Simulation summary

Within r2SCAN, a freestanding 1.18 nm thick membrane with (111) surface orientation, made of Al3Sc (space group Pm-3m) (5 atomic layers, with 3.5 Cl atoms/nm² adsorbed in an ordered layer on the top face, 300 K, current along [1-21]) (remark: not checked against measurements) is found to have a ballistic conductance per unit width of 4.20 G₀/nm, a ballistic Landauer conductance per cross-sectional area G/A of 0.276 ×10¹⁵ S/m², a ballistic conductance per area normalized to the bulk value of 0.491, a (σ/τ)/(σ/τ)_bulk at equal constant τ of 0.182 and a ballistic conductance normalized to the clean-film value in the same crystallographic direction of 0.813.
Within r2SCAN, interstitial molecular N2 in amorphous Ga2O3 (Fermi level at the conduction band minimum, against N2 gas) (remark: a learned potential made the glass; not checked against measurements; without dispersion) is found to have a s.d. of the q = 0 defect formation energy (DFE) among sites next to voids of 0.57 eV.
AlH(EtCp) adsorbed on Al/Co-terminated CoAl(110) was studied in rev-vdW-DF2 (remark: some starts fell apart, so it may be short-lived), where its Bader charge on the adsorbate (net) equals -0.28 e, its ΔΦ_ads at an area of 0.91 nm² per adsorbate equals -1.27 eV and its wavenumber of the stiffest harmonic adsorbate mode equals 3032 cm⁻¹.
Within r2SCAN + SOC, Bi2S6Ta3 (space group P63/mcm) (r2SCAN structure) is found to have a product of bulk resistivity and electron mean free path for current along a, with constant mean free path of 35.0 ×10⁻¹⁶ Ω m², a ρ₀λ product along c (constant mean free path approximation) of 69.6 ×10⁻¹⁶ Ω m² and a constant-mean-free-path ρλ (harmonic mean over the three principal axes) of 42.0 ×10⁻¹⁶ Ω m².
Within HSE06, the Zn_Si-Ge_Si complex in diamond cubic Si (charge 0, spin 1, about Cs symmetry, nucleus: Si with 3 Si at 2.33 to 2.35 Å and 1 Zn at 2.44 Å, 3.92 Å from the atom with the most spin, mean of 2 alike) (remark: the ground state is unsure) is found to have a ∫(ρ↑ − ρ↓) dV over the atom's Voronoi cell of 0.230 electrons, an integrated s spin density inside the atomic PAW sphere of 0.010 electrons, a p-orbital spin population in the atom's PAW sphere of 0.094 electrons and a d contribution to the site's PAW-sphere spin magnetisation of 0.003 electrons.
the dissociative ionization channel e⁻ + [LiCl]2(g) → LiCl⁺(g) + LiCl(g) + 2 e⁻ was studied in ωB97M-V//ωB97X-D3(BJ) (remark: not checked against measurements), where its thermochemical threshold E_th(0 K) equals 11.82 eV.
Within r2SCAN, the C11b MoSi2(110) / 15.5 O atoms per nm² / C11b MoSi2(110) junction (listed from the bottom up, close-packed rows parallel) (remark: this method missed its lab check; an idealized interface; the parted faces rebuild; a lower structure may exist) is found to have a work of separation W_sep at the weakest plane of 0.39 J/m2.
aqueous complex formation ([Ni(H2O)6]^2+ + C8H4O4^2- = [Ni(C8H4O4)(H2O)5] + H2O) (ligand, in any protonation state: phthalate) was studied in r2SCAN-D4/SMD//B3LYP-D4 with no outer waters (remark: the same calculation in ωB97M-V/SMD missed its lab check; the method's mean absolute error on like measurements is 8.8 log units), where its binding constant expressed as log10 K at 25 °C equals 14.0.
the gas-phase ion-pair formation e⁻ + Sc(MeCp)2 → Sc(MeCp)⁺ + MeCp⁻ + e⁻ was studied in B2GP-PLYP-D3(BJ)//ωB97X-D3(BJ) (remark: not checked against measurements), where its thermochemical threshold E_th(0 K) equals 8.32 eV.
the ligand-loss step Ni(cyclo[CCHCHCHCH])(ad) → cyclo[CCHCHCHCH](ad) + Ni(ad) on the Al/Ni-terminated (110) facet of NiAl was studied in RPBE//rev-vdW-DF2 (remark: this method puts whole depositions too far uphill), where its reaction energy for separately adsorbed reactants and products equals 0.87 eV.
AlH2(acac) adsorbed on Ru(0001) (acac: acetylacetonate) was studied in RPBE//rev-vdW-DF2 (remark: the same calculation in rev-vdW-DF2 missed its lab check on binding energies), where its adsorption free energy in the harmonic approximation at 200 °C and 10 Pa equals -0.76 eV, its adsorption free energy in the harmonic approximation at 300 °C and 10 Pa equals -0.47 eV and its adsorption free energy in the harmonic approximation at 400 °C and 10 Pa equals -0.19 eV.
Within r2SCAN+rVV10//rev-vdW-DF2, atomic Ti adlayer on Si-terminated C54-TiSi2(111) (1.36 nm² cell) (remark: not checked against measurements; lies above a mixture of thinner and denser layers in rev-vdW-DF2; the program warned about an electronic state; may be far too high, as forms that rebuild the surface were set aside) is found to have an average formation energy per adsorbate at a coverage of 13.2 nm⁻², relative to bulk Ti of 0.03 eV.